Computed values

Compound, System, Functional, Bader charge of Cu (ground state) [e], "Bader charge of Cu (with the core hole, counting its charge) [e]"
pristine Cu(111), "surface Cu atom (bonded to 9 Cu, and to Al of the adsorbate; 0.1 Å below the adsorbate-free surface's top heavy atom) beside intact adsorbed AlF3, θ = 1.14 nm⁻²", r²SCAN on r²SCAN+rVV10 geometries, -0.41, 0.03